First-principles data

## amorphous indium zinc oxide with an atomic In:Zn ratio of 1:3, nearest metal to an H on metal at interstitial H (charge -1)
r2SCAN results
remark: such values missed their lab check; a learned potential made the glass; some sites may ionize in a larger cell; some sites aren't minima in HSE06; some sites include a lasting rearrangement of the glass; most sites probably have a lower form
size of the quadrupole coupling C_Q of ⁶⁷Zn (mean over 26 sites where that is Zn): 17.3 MHz
size of the quadrupole coupling C_Q of ⁶⁷Zn (lowest of 26 sites where that is Zn): 7.0 MHz
size of the quadrupole coupling C_Q of ⁶⁷Zn (highest of 26 sites where that is Zn): 44.1 MHz
scatter (1σ) of the size of the quadrupole coupling C_Q of ⁶⁷Zn (over 26 sites where that is Zn): 7.5 MHz
size of the quadrupole coupling C_Q of ⁶⁷Zn (mean over the 20 sites where it's bonded to 3 O and 1 H): 18.0 MHz
size of the quadrupole coupling C_Q of ⁶⁷Zn (mean over the 5 sites where it's bonded to 4 O and 1 H): 15.3 MHz